Pb3S2Se [I4/mmm], (110) surface, 9.1 Å film
functional: PBEsol
conduction band minimum below the vacuum level: 3.63 eV

Bi₂InSbTe₆ [No. 8], two-dimensional (2D) nanosheet, 1L
functional: PBE+D3(BJ)
remark: doubtful
conduction band minimum below the vacuum level: 4.51 eV

Pt4O4SeS3 [P3m1], sheet, 1 layer
functional: rVV10
remark: doubtful
conduction band minimum below the vacuum level: 4.38 eV

rock-salt LiCl [Fm-3m], (110) surface, 7.2 Å film
functional: HSE06
conduction band minimum below the vacuum level: 1.42 eV

Ge₃SSeTe, two-dimensional (2D) nanosheet
functional: r²SCAN
remark: doubtful
conduction band minimum below the vacuum level: 5.46 eV

rhombohedral antimony triiodide, two-dimensional (2D) nanosheet, 2-layer
functional: HSE06
conduction band minimum below the vacuum level: 3.82 eV

SiSn (010) surface [No. 8], hydrogen-terminated film, 6.3 Å thick
functional: r²SCAN
conduction band minimum below the vacuum level: 3.36 eV

Ge₃Si (112̄0) surface [No. 160], hydrogen-terminated film, 4.0 Å thick
functional: HSE06@PBE
conduction band minimum below the vacuum level: 2.52 eV

zirconium titanate (100) surface [No. 31], film thickness 5.8 Å
functional: PBEsol
conduction band minimum below the vacuum level: 3.44 eV

CsLiTeO₄ (100) surface [No. 82], film thickness 12.1 Å
functional: PBE+D3(BJ)
conduction band minimum below the vacuum level: 3.89 eV

r-BN [R3m], sheet, 2 layers
functional: LDA
remark: doubtful
conduction band minimum below the vacuum level: 1.68 eV
measured: BN (cubic, F-43m): electron affinity = -0.3 eV

GaAlNAs [P3m1], (11-20) surface, 5.3 Å film
functional: PBEsol
conduction band minimum below the vacuum level: 4.62 eV